Simulation summary

[harmonic transition-state theory on RPBE//rev-vdW-DF2] splitting of Ru(CO)5* into co-products Ru(CO)4* and CO* on the (0001) face of ruthenium (remark: a ligand is bound by another atom than usual; it probably has a faster way to split): log10 k_fwd (s⁻¹) at 200 °C = 13.0, log10 k_fwd (s⁻¹) at 300 °C = 13.1, log10 k_fwd (s⁻¹) at 400 °C = 13.1, 300 °C reverse rate constant per site at unit coverages, log10(k/s⁻¹) = 8.6
[harmonic transition-state theory on rev-vdW-DF2] the reaction (CH3)3CNH2* → (CH3)3CNH* + H* on Mo(110) precovered with 8.0 Cl per nm², 1.12 nm² cell (remark: this method missed its lab check on clean surfaces' barriers; the layer rearranges into a higher form than its reference, and a lower one may exist; may be too fast, as any rise to the separated fragments isn't counted): log10 k_fwd (s⁻¹) at 200 °C = 2.0, log10 k_fwd (s⁻¹) at 300 °C = 3.8, log10 k_fwd (s⁻¹) at 400 °C = 5.1, log10 γ (reaction probability per gas-phase collision with the surface, no blocking by the layer, 300 °C) = -11.2
[harmonic transition-state theory on r²SCAN+rVV10//rev-vdW-DF2] elementary step C2H6* + * → C2H5* + H* on Ir(100) (remark: the same calculation in rev-vdW-DF2 missed its lab check on barriers): log10 k_fwd (s⁻¹) at 200 °C = 10.3, log10 k_fwd (s⁻¹) at 300 °C = 10.5, log10 k_fwd (s⁻¹) at 400 °C = 10.7, 300 °C reverse rate constant per site at unit coverages, log10(k/s⁻¹) = 5.8, log10 of the probability of reaction per surface impingement from the gas at 300 °C = -0.4
[harmonic transition-state theory on optB88-vdW//rev-vdW-DF2] reaction Al(CH3CH(CH2)CH3)3* → Al(CH3CH(CH2)CH3)2* + CH3CH(CH2)CH3* on Al-terminated RuAl(100) precovered with 2.5 (Cp) per nm², slab cell with a surface area of 1.61 nm² (remark: the same calculation in rev-vdW-DF2 missed its lab check on clean surfaces' barriers; may be too fast, as any rise to the separated fragments isn't counted): log10 k_fwd (s⁻¹) at 200 °C = 3.6, log10 k_fwd (s⁻¹) at 300 °C = 5.0, log10 k_fwd (s⁻¹) at 400 °C = 6.0, log10 γ (reaction probability per gas-phase collision with the surface, no blocking by the layer, 300 °C) = -4.1
[harmonic transition-state theory on r²SCAN+rVV10//rev-vdW-DF2] elementary step RhH(CO)4* + O* ⟶ RhH(CO)3* + CO2* on O-precovered Rh(111) at 10.2 O per nm², slab cell with a surface area of 1.57 nm² (remark: the same calculation in rev-vdW-DF2 missed its lab check on clean surfaces' barriers; it may split as it lands; the barrier may be too high, as the path starts above the reactants' lowest state; the slab's lower magnetic state isn't used; may be too fast, as any rise to the separated fragments isn't counted): base-10 logarithm of the per-site forward rate constant in s⁻¹ at 200 °C and unit coverages = -8.2, base-10 logarithm of the per-site forward rate constant in s⁻¹ at 300 °C and unit coverages = -4.6, base-10 logarithm of the per-site forward rate constant in s⁻¹ at 400 °C and unit coverages = -2.0
[harmonic transition-state theory on rev-vdW-DF2] adsorbed CH3OH → adsorbed CH3O + adsorbed H on θ-CuAl2(101) with Al/Cu termination (remark: this method missed its lab check on barriers): log10 k_fwd (s⁻¹) at 200 °C = 10.3, log10 k_fwd (s⁻¹) at 300 °C = 10.7, log10 k_fwd (s⁻¹) at 400 °C = 11.1, 300 °C reverse rate constant per site at unit coverages, log10(k/s⁻¹) = 2.4, log10 of the probability of reaction per surface impingement from the gas at 300 °C = -0.1
[harmonic transition-state theory on r²SCAN+rVV10//rev-vdW-DF2] surface SiH3CH3 splitting into CH3 and SiH3, all adsorbed, on Ni/Si-terminated NiSi(111) precovered with 2.6 PF3 per nm², slab cell with a surface area of 1.16 nm² (remark: the same calculation in rev-vdW-DF2 missed its lab check on clean surfaces' barriers): log10 k_fwd (s⁻¹) at 200 °C = -3.8, log10 k_fwd (s⁻¹) at 300 °C = -1.1, log10 k_fwd (s⁻¹) at 400 °C = 0.8, 300 °C reverse rate constant per site at unit coverages, log10(k/s⁻¹) = -13.1, log10 γ (reaction probability per gas-phase collision with the surface, no blocking by the layer, 300 °C) = -13.3
[harmonic transition-state theory on optB88-vdW//rev-vdW-DF2] the reaction AlH2(hfac)* → AlH2* + hfac* on Al/Cu-terminated η2-CuAl(001) (axes b < c < a), hfac: hexafluoroacetylacetonate (remark: the same calculation in rev-vdW-DF2 missed its lab check on barriers; only an estimate, as no saddle converged): log10 k_fwd (s⁻¹) at 200 °C = 0.5, log10 k_fwd (s⁻¹) at 300 °C = 2.8, log10 k_fwd (s⁻¹) at 400 °C = 4.4, 300 °C reverse rate constant per site at unit coverages, log10(k/s⁻¹) = 9.0, log10 of the probability of reaction per surface impingement from the gas at 300 °C = 0.0